r2SCAN gives interstitial C near the interface of SiO2 on Si(001) (model 2) (1.3 Å into the Si from interface 1, bonded to 3 Si at charge +1, bonded to 3 Si at charge -2) (remark: one site in one model; one charge is only metastable; its rebonding leaves an atom further out short of a bond; the same calculation in HSE06 missed its lab check) a transition level above valence band of Si (-1/-2) of 1.15 eV.
TASK predicts that an O-vacancy center plus extra F in the near-interface region of the Si4O5N2/Si(001) structure (4.7 Å from interface 1 on the amorphous Si4O5N2 side) (remark: one site in one model; one charge is only metastable; its depth differs with its charge; the same calculation in HSE06 missed its lab check) has a transition level above valence band of Si (0/-1) of 1.56 eV.
r2SCAN predicts that interstitial O near the interfaces of HfO2 on an interfacial SiO2 layer on Si(110) (1.1 Å into the amorphous HfO2 from interface 3, the second interface of SiO2 with HfO2, bonded to 3 Hf + 1 O at charge 0, bonded to 2 Hf at charge -2) (remark: one site in one model; one charge is only metastable; its depth differs with its charge; the same calculation in HSE06 missed its lab check) has a transition level above valence band of Si (0/-2) of -0.92 eV and a transition level above valence band of Si (-1/-2) of -0.89 eV.